Simulation summary

Calculations on the Al1 Cr1 In1 Mn1 Ti4 (001) surface [Pmm2, #25] with DFT (r2SCAN) yield an E_surf of 1.8 J/m^2.

With DFT (r2SCAN), we obtain for the Al1 Ga1 Pt1 (01-15) surface [R-3m, #166] an E_surf of 1.3 J/m^2.

Calculations on the Cd3 S1 Sb2 (10-11) surface [P-6m2, #187] with r²SCAN+rVV10 yield an E_surf of 0.4 J/m^2.

Calculations on the Hf1 Mn1 O3 (0001) surface [R-3, #148] with DFT (r2SCAN) yield an E_surf of 0.7 J/m^2.

Calculations on the (101) surface of HfPd6Ga [P4/mmm] with DFT (r2SCAN) yield an E_surf of 1.8 J/m^2.

With DFT (r2SCAN), we obtain for the Al1 Fe1 H6 Na1 (210) surface [F-43m, #216] (spin-unpolarized) an E_surf of 0.6 J/m^2.

With DFT (r2SCAN), we obtain for the pyrochlore Cd2Ru2O7 (311) surface (remark: may be polar) an E_surf of 1.5 J/m^2.

With DFT (r2SCAN), we obtain for the Mn1 Pd1 Pt1 (100) surface [Pm, #6] an E_surf of 1.9 J/m^2.

With DFT (r2SCAN), we obtain for the zincblende chromium monotelluride (100) surface an E_surf of 0.3 J/m^2.

With r²SCAN+rVV10, we obtain for the Cd1 Se2 Te1 Zn2 (010) surface [Cc, #9] an E_surf of 0.4 J/m^2.

With DFT (r2SCAN), we obtain for the (110) surface of LiV3Se4 [P-43m] an E_surf of 0.4 J/m^2.

Calculations on the (311) surface of NbV2In [Fm-3m] with DFT (PBEsol) yield an E_surf of 2.3 J/m^2.

Calculations on the (001) surface of Ti4N5 [I4/m] with DFT (r2SCAN) yield an E_surf of 1.3 J/m^2.

With r²SCAN+rVV10, we obtain for the Cu1 K2 P1 (100) surface [Cmcm, #63] an E_surf of 0.4 J/m^2.

With DFT (PBEsol), we obtain for the Fe2 Ni1 (101) surface [I4/mmm, #139] an E_surf of 2.9 J/m^2.

With DFT (r2SCAN), we obtain for the (11-20) surface of FeIr3 [P63/mmc] an E_surf of 2.8 J/m^2.

Calculations on the (100) surface of Li2Hf2IrPtAlSn [Cc] with DFT (r2SCAN) (remark: may be polar) yield an E_surf of 1.7 J/m^2.

Calculations on the Mn3 Nb2 V1 (21-31) surface [R-3m, #166] with DFT (r2SCAN) yield an E_surf of 2.6 J/m^2.

Calculations on the (10-13) surface of MnRu3 [P63/mmc] with DFT (r2SCAN) yield an E_surf of 2.7 J/m^2.

Calculations on the (211) surface of Hf3Ti4Fe16Sb [P-43m] with DFT (r2SCAN) yield an E_surf of 2.5 J/m^2.

With r²SCAN+rVV10, we obtain for the (010) surface of AgIn2O2(OH)4 [P-1] an E_surf of 1.0 J/m^2.

Calculations on the Co1 Ir2 Ni1 (112) surface [I-4m2, #119] with DFT (r2SCAN) yield an E_surf of 2.2 J/m^2.

Calculations on the Al1 Be3 Ni8 Si4 (02-21) surface [R3, #146] (spin-unpolarized) with DFT (r2SCAN) yield an E_surf of 2.2 J/m^2.

With r²SCAN+U, we obtain for the Mo1 O3 Y1 (001) surface [Pnma, #62] an E_surf of 1.7 J/m^2.

Calculations on the (221) face of technetium mononitride (TcN) [Pm-3m, #221] with DFT (r2SCAN) yield an E_surf of 2.1 J/m^2.

Calculations on the Ge1 Li2 Mn2 O5 (100) surface [Pnma, #62] with DFT (r2SCAN) yield an E_surf of 0.3 J/m^2.

Calculations on the Ag1 As2 P1 (102) surface [I-42d, #122] with r²SCAN+rVV10 (remark: may be polar) yield an E_surf of 0.5 J/m^2.

Calculations on the beta-copper gallium oxide (320) surface with r²SCAN+U+rVV10 (remark: may be polar) yield an E_surf of 1.3 J/m^2.

Calculations on the (10-15) surface of Zr3Ta2N4 [P63/mmc] with DFT (PBEsol) yield an E_surf of 2.4 J/m^2.

Calculations on the Cu1 Fe1 O5 Sr1 Y1 (110) surface [P4mm, #99] with r²SCAN+U yield an E_surf of 2.3 J/m^2.

With DFT (PBEsol), we obtain for the (11-23) surface of NbWFe4 [P63mc] an E_surf of 3.5 J/m^2.

Calculations on the (111) surface of RbF [Pm-3m] with DFT (r2SCAN) yield an E_surf of 0.3 J/m^2.